Simulation summary

Task: estimate the RPBE result for Pd5B [P2_1/c] (reactions: hydrogen, pH: 0).
Answer: limiting potential of hydrogen evolution in RPBE -0.12 V and free energy of adsorbed H in RPBE -0.12 eV